DFT results

Crystal, Symmetry, System, Method, Remark, Result
Pd3PtS4, P42/m, "(101) surface, ending in Pd over 2 S", DFT-r2SCAN, -, outer atoms move out from slab middle (Pd) -0.28 Å
Ba3Ta3.75Nb1.25O15, No. 127, random substitutional alloy, DFT-r2SCAN, -, mixing energy -2.2 meV/atom; interaction parameter -0.054 eV per shared site; density 7.55 g/cm³; volume above Vegard's law 0.0 %
orthorhombic ScB2C2(010) surface, No. 55, "outermost layer half a layer of BC, subsurface Sc", DFT-r2SCAN, -, work function 3.25 eV
CoF2, P42/mnm, "(110) surface, ending in F over Co2F2, from the bulk band edges", DFT-HSE06, -, ionization potential 8.09 eV
monoclinic TaSr2N3, No. 15, Ta self-interstitial (Ta_i), r²SCAN with HSE06 band edges, -, transition level above valence band (+1/0) 2.39 eV; transition level below conduction band (+1/0) 1.12 eV; transition level above valence band (0/-1) 2.68 eV; transition level below conduction band (0/-1) 0.83 eV
α-Al2SrO4(001) surface, -, "outermost layer AlO, subsurface Al, from the bulk band edges", DFT-r2SCAN, -, electron affinity 2.26 eV
tetragonal Al2Ca3O6, No. 139, "missing O atom (V_O), at (0, 0.5, 0.08), Wyckoff 8g, synthesis conditions most conducive to this defect", r²SCAN with HSE06 band edges, -, formation energy with Fermi level at valence band top (charge +2) -4.89 eV; formation energy with Fermi level at valence band top (charge +1) -2.06 eV; formation energy with Fermi level at valence band top (charge 0) 1.02 eV; formation energy with Fermi level at valence band top (charge -1) 4.55 eV; formation energy with Fermi level at valence band top (charge -2) 8.66 eV
rock salt MgS(110) surface, -, "outermost layer half a layer of MgS, subsurface MgS, from the bulk band edges", DFT-HSE06, -, electron affinity 2.22 eV
Ta1.5Ti0.5GaC, P63/mmc, random alloy, DFT-r2SCAN, -, volume 14.0 Å³ per atom
monoclinic TiNaRbO3(010) surface, No. 15, "outermost layer Rb, subsurface O", DFT-r2SCAN, -, tensile surface stress averaged over directions 0.3 N/m
monoclinic C8H14N2O9Sr(100) surface, No. 15, "outermost layer half a layer of SrO, subsurface H, from the bulk band edges", DFT-HSE06, -, ionization potential 5.89 eV
orthorhombic C14H16CuN6S2(010) surface, No. 36, "outermost layer N, subsurface 2 H, from the bulk band edges", DFT-HSE06, -, ionization potential 6.48 eV
rhombohedral SnCrSe3, No. 148, -, DFT-HSE06, -, calculated layer band gap 1.52 eV
tetragonal ZnP4, No. 92, "Se-on-P substitution (Se_P), 8b site (0.01, 0.9, 0.13), under growth conditions most favorable to the defect", r²SCAN with HSE06 band edges, further charges may be stable, formation energy with Fermi level at valence band top (charge +1) 0.31 eV; formation energy with Fermi level at valence band top (charge 0) 1.49 eV; formation energy with Fermi level at valence band top (charge -1) 2.54 eV
Si2N2O, Cmc21, Al on Si's site next to O on N's site, PBE0, -, transition level above valence band (+1/0) 0.43 eV
CrVO4-type InPO4(112) surface, -, "outermost layer O, subsurface O and O, from the bulk band edges", DFT-r2SCAN, -, ionization potential 8.30 eV
beta-AlGaO3, -, missing Al atom (V_Al), r²SCAN with HSE06 band edges, -, emission width at 300 K (electron capture at charge -2) 0.71 eV
orthorhombic ZnCs2Br4(100) surface, No. 62, "outermost layer Br, subsurface Cs, from the bulk band edges", DFT-HSE06, -, ionization potential 6.57 eV
hexagonal AlMnLa3S7(10-10) surface, No. 173, "outermost layer half a layer of Mn, subsurface S, from the bulk band edges", DFT-r2SCAN, -, ionization potential 4.86 eV
monoclinic FeO(11-1) surface, No. 15, "outermost layer O, subsurface 2 Fe", r²SCAN+U, -, outer atoms move out from slab middle (O) -0.18 Å
tetragonal TaCuAg2Te4(110) surface, No. 111, "outermost layer half a layer of Ag2Te2, subsurface CuTaTe2, from the bulk band edges", DFT-HSE06, -, electron affinity 2.88 eV
hexagonal antiperovskite Ba3LiN(10-10) surface, -, "outermost layer Li, subsurface Ba", r²SCAN+rVV10, -, tensile surface stress averaged over directions 0.0 N/m
Y0.5Sc1.5O3, No. 206, random substitutional alloy, DFT-r2SCAN, -, volume 12.6 Å³ per atom
BaAg2VSe3S, P1, "(01-1) surface, ending in Ba over Se and, on the other side, ending in Se over Ag and Se", r²SCAN+rVV10, -, mean surface energy 0.58 J/m²; mean tensile surface stress averaged over directions 0.5 N/m
orthorhombic K2FeSO4F3(100) surface, No. 60, "outermost layer K, subsurface F", r²SCAN+U, -, surface energy 0.34 J/m²
orthorhombic GaCdON, No. 29, "missing O atom (V_O), host decomposition products as atomic reservoirs", r²SCAN with HSE06 band edges, further charges may be stable, formation energy with Fermi level at valence band top (charge +2) -0.98 eV; formation energy with Fermi level at valence band top (charge +1) 0.00 eV; formation energy with Fermi level at valence band top (charge 0) 0.87 eV
monoclinic Ti8C2N3, No. 12, -, DFT-r2SCAN, -, nearest neighbours (Ti–N) 2.07 Å; nearest neighbours (Ti–C) 2.09 Å
cubic BN, -, H–vacancy defect pair (H_i–V_B), PBE0, v_B(-3) may not be converged, binding energy (positive if they attract) (v_B(-3) + H_i(+1) → v_B–H_i(-2)) 7.41 eV
hexagonal Sc2Se3O9, No. 176, Zr-on-Sc substitution (Zr_Sc), r²SCAN with HSE06 band edges, -, transition level above valence band (+1/-1) 3.96 eV; transition level below conduction band (+1/-1) 1.76 eV
chalcopyrite InGaP2, I-42d, O on P's site, r²SCAN with HSE06 band edges, further charges may be stable, zero phonon line (hole capture at charge -1) 1.12 eV; relaxation energy (hole capture at charge -1) 0.34 eV; mean phonon energy (hole capture at charge -1) 22 meV; lower bound on the Huang Rhys factor (hole capture at charge -1) 15.1; classical barrier to nonradiative capture (hole capture at charge -1) 0.46 eV; emission peak if radiative (hole capture at charge -1) 0.79 eV
ZrVF6, Fm-3m, "(100) surface, ending in half a plane of F over ZrVF4, 2 F and ZrVF4", r²SCAN+U, -, outer atoms move out from slab middle (F) -0.02 Å
monoclinic SnGaBa2As(001) surface, No. 11, "outermost layer Ba, subsurface Sn", r²SCAN+rVV10, -, work function 2.24 eV